First-principles data

H interstitial near the interfaces of a Hf₀.₅Zr₀.₅O₂/SiO₂/Si(001) gate stack, 2.8 Å into the amorphous SiO2 from interface 3, the second interface of SiO2 with Hf0.5Zr0.5O2, bonded to 1 O at charge +1, bonded to 1 Si at charge -1
functional: DFT-r2SCAN
remark: one site in one model; shallow levels aren't counted; includes a wider rearrangement of the stack
stable defect charge at EF − EV = 0, with EV that of Si: 1 e
equilibrium charge state at EF = EC in Si: -1 e

adsorbate-free Ir (111) facet, F atom (bonded to C; one of 2 alike) of intact adsorbed CF2, coverage 0.98 per nm²
functional: RPBE ΔSCF on r2SCAN+rVV10 geometries
remark: its lab check passed, but had no case like this
binding energy of the F 1s photoemission line (zero at the Fermi level, calibrated using one measured line): 685.35 eV

Si (silicon), Nbᵢ defect, charge +1, spin 1, about C3v symmetry, nucleus: Si with 4 Si at 2.35 to 2.44 Å and 1 Nb at 2.75 Å, 2.75 Å from the atom with the most spin, mean of 3 alike
functional: DFT-HSE06
remark: sensitive to the k-mesh
N↑ − N↓ in the atom's Voronoi cell: 0.119 electrons
PAW-sphere s spin population of the atom: 0.002 electrons
integrated p spin density inside the atomic PAW sphere: 0.042 electrons

non-crystalline InGaZnO₄, O atom (bonded to 3 In and 1 Zn at 2.00 to 2.35 Å), defect-free, quenched sample 2
functional: HSE06 on r2SCAN geometries
remark: such values missed their lab check; a learned potential made the glass
oxygen-17 quadrupolar coupling C_Q: -1.90 MHz

isolated neutral Cu–Mo atom pair, lowest electronic state found, the interaction energy over the bare nuclei's repulsion
functional: scalar-relativistic r2SCAN
remark: not checked against measurements
interatomic screening function at 2.2 Å separation: -0.000175

(101)-oriented α-cristobalite SiO₂ with a single-silanol surface concentration of 4.9 × 10¹⁴ cm⁻², C atom (bonded to H, 2 C and Sc; C-C 1.41 Å, C-Sc 2.49 Å; one of 10 alike) of intact adsorbed ScCp3, coverage 0.61 per nm²
functional: PBEsol ΔSCF on r2SCAN+rVV10 geometries
remark: not checked against measurements; partly dissociated, with a bond stretched by over 18%
core-level C 1s binding-energy shift (relative to C bonded to H, 2 C and Sc in gaseous ScCp3): -0.39 eV

NH₃ adsorbed on the bare (101̄0) facet of Ru, coverage 1.09 per nm², intact
functional: r2SCAN+rVV10
remark: this method missed its lab check
adsorption energy (negative if bound): -1.40 eV

adsorbed Al atom on fcc-Al(100), ideal cut
functional: DFT-PBEsol
remark: not checked against measurements
E_form vs. bulk: 0.52 eV